Calculated properties

DFT-r2SCAN predicts that a neutral missing gold atom (site 3 of 7) in Pd3Au13 (Amm2, no. 38) (32-atom cell, Pd-rich growth conditions) has a defect formation enthalpy ΔHf of 0.73 eV.

DFT-PBEsol predicts that the (10-10) surface of ScHf2N3 (P-3m1) (8.2 Å film) has a specific surface energy of 3.33 J m-2.